Calculated properties

Crystal  Symmetry  System  Method  Surface energy σ [J/m^2]
stibnite-type bismuth sulfide  -  (101) slab, outermost layer S, subsurface S  r2SCAN+rVV10  0.37
trigonal calcium zinc arsenide CaZn2As2  P-3m1, No. 164  (10-11) slab, outermost layer Zn, subsurface As  DFT-r2SCAN  0.48